First-principles data

When the neutral V_W defect in double perovskite barium manganese tungstate (No. 225) (W-rich) is calculated with r²SCAN+U, the formation energy E_f is 7.40 eV.
When the neutral V_Al defect in Ti3AlN2 MAX phase (Al-rich) is calculated with r²SCAN, the formation energy E_f is 3.49 eV.
When the neutral V_Th defect in In2Rh2Th (No. 36) (Th-rich) is calculated with r²SCAN, the formation energy E_f is 4.69 eV.
We ran r²SCAN on the neutral V_S defect in PtBiAgS2 (No. 36) (S-rich) and found that its formation energy E_f is 1.07 eV.
When the neutral V_O defect in W2NaK3O8 (No. 15) (O-rich) is calculated with r²SCAN, the formation energy E_f is 5.11 eV.
We ran r²SCAN on a neutral O vacancy in CoRh2O4 (Fd-3m) (O-rich) and found that its formation energy E_f is 3.36 eV.
When the neutral V_Sc defect in CrSc3O6 (No. 148) (Sc-rich) is calculated with r²SCAN, the formation energy E_f is 10.23 eV.
When the neutral V_In defect in SnIn2Te (No. 160) (In-rich) is calculated with r²SCAN+rVV10, the formation energy E_f is 1.05 eV.